[LDA] bilayer of GaSe-type Ga2SSe (Se-Ga-Ga-S from the bottom) on HfS2 in AbC BaaB stacking, sites lettered from the bottom, anions in capitals, strained to a common lattice (remark: not checked against measurements): energy relative to AbC AccA stacking = 21.96 meV per unit cell, vertical distance between the nearest atomic planes of adjacent layers = 3.073 Å, electrostatic potential of the top vacuum region relative to the bottom one = -224.1 mV, rigid-layer shear (C) mode frequency = 9.9 cm^-1, rigid-layer LBM frequency = 28.1 cm^-1